Simulation summary

## Pb2LuNbO6 in R3
r2SCAN results
volume: 14.4 Å³/atom